First-principles data

r2SCAN+rVV10 run on α-cristobalite SiO2(101) with 4.9 single silanols per nm², Ga atom (in C2H7GaN; bonded to N and C, and to 2 O of the surface) of the adsorbed product of the step O-GaEt2* + NH3 → O-GaEt(NH2)* + C2H6 (earlier: GaEt3 binds at O-H and loses Et as C2H6), coverage 0.61 per nm² (remark: the product may have lower forms) finished: bond length Ga-N = 1.90 Å, bond length Ga-C = 1.95 Å, shortest bond length Ga-O (to the surface) = 1.85 Å, longest bond length Ga-O (to the surface) = 2.14 Å, height above the adsorbate-free surface's top heavy atom = 0.9 Å